| compound | space group | method | elastic modulus c11 [GPa] | elastic modulus c12 [GPa] | elastic modulus c13 [GPa] | elastic modulus c22 [GPa] | elastic modulus c23 [GPa] | elastic modulus c33 [GPa] |
|---|---|---|---|---|---|---|---|---|
| BP3N6 | P21/c, no. 14 | DFT-r2SCAN | 405 | 51.8 | 134 | 443 | 61.2 | 353 |